{"compound": "indium phosphide (InP)", "observed": "band gap = 1.35 eV (sphalerite, at Γ)", "method": "HSE06@PBE", "calculated band gap [eV]": 1.32}
{"compound": "Hf2ZrSnO8", "space_group": "I-42m", "method": "SevenNet-0 (machine-learned potential)", "remark": "doubtful: the cell and its end members may not have kept one structure", "excess enthalpy over a mechanical mixture of P-4m2 HfZrO₄ and P-4m2 HfSnO₄ [meV per atom]": -12.70}
{"compound": "AgKO₃Si", "space_group": "C2/c", "system": "(001) facet, thickness t = 5.0 Å", "method": "r2SCAN", "electron affinity [eV]": 1.54}
{"compound": "HfSnS4", "space_group": "I41/a", "method": "PBE", "volume [Å^3/atom]": 21.2}
{"compound": "InPd₂Sb", "system": "film with its surfaces parallel to the (100) planes, ≈8-Å-thick layer, indices in the ordered crystal's lattice basis", "method": "PBE", "average DOS within approximately ±0.2 eV of the Fermi level [states/eV per atom]": 0.454}
{"compound": "orthorhombic PtSi", "space_group": "Pnma", "system": "(001) surface, 12.0 Å film", "observed": "PtSi (Pnma): work function = 4.97 eV", "method": "PBE", "work function [eV]": 4.73}
{"compound": "TaNbP4", "space_group": "Cm", "method": "PBE", "volume [Å^3/atom]": 16.1}
{"compound": "Ni", "space_group": "Fm-3m", "system": "(111) surface, 6.1 Å film", "method": "WC", "average DOS within approximately ±0.2 eV of the Fermi level [states/eV per atom]": 1.839, "spin polarisation of the electronic states near the Fermi level [%]": -82.20, "maximum local spin moment [μB]": 0.729}
{"compound": "alpha-molybdenum trichloride", "space_group": "C2/m", "system": "two-dimensional crystal, 1L", "method": "LDA", "remark": "doubtful", "VBM depth below vacuum [eV]": 5.32}
{"compound": "Al₃As₅In₃P", "space_group": "Pmm2", "system": "neutral arsenic-site vacancy (V_As) (site 3 of 5), 24-atom supercell, elemental reference states", "method": "PBE+D3", "remark": "doubtful: it includes the strain energy of another functional's geometry", "ΔEf [eV]": 2.31}
{"compound": "S₂SnTe₂Ti", "space_group": "P3m1", "system": "neutral sulfur-site vacancy (V_S) (next to 3 Ti), 24-atom supercell", "method": "LDA", "average DOS within approximately ±0.4 eV of the Fermi level [states/eV per atom]": 0.606}
{"compound": "C₄CrTi₄V", "space_group": "P-1", "system": "carbon-site boron (B_C) (next to 2 Cr, 3 Ti and 1 V), substitution level 1/12", "method": "PET-OMat-S (machine-learned potential)", "substitution energy E_sub [eV]": 0.61}
{"compound": "yttrium tantalate (YTaO₄)", "space_group": "P2₁", "method": "r2SCAN+D3(BJ)-ATM", "effective mass of electrons [mₑ]": 1.41}
{"compound": "spinel cobalt orthosilicate", "system": "neutral silicon-site vacancy (V_Si), 28-atom supercell", "method": "r2SCAN", "average DOS within approximately ±0.4 eV of the Fermi level [states/eV per atom]": 0.454, "spin polarisation of the electronic states near the Fermi level [%]": -58.32, "net spin magnetization integrated over the cell [μB]": 27.86, "maximum local spin moment [μB]": 2.968}
{"compound": "CsGaSTe", "space_group": "Cc", "method": "PBE", "direction-averaged hole mass mh (harmonic mean) [mₑ]": 1.595}
{"compound": "ferroelectric lithium tantalate", "space_group": "R3c", "system": "(11-20) facet, thickness t = 7.8 Å", "method": "r2SCAN", "electron affinity [eV]": 3.73}